First-principles data

At the DFT (r2SCAN) level, ZnCuNiHf (F-43m, No. 216) shows a D(EF) of 0.63 per eV per atom. At the DFT (r2SCAN) level, YBaF5 (C2/c, No. 15) shows a V/N of 15.0 Å³ per atom.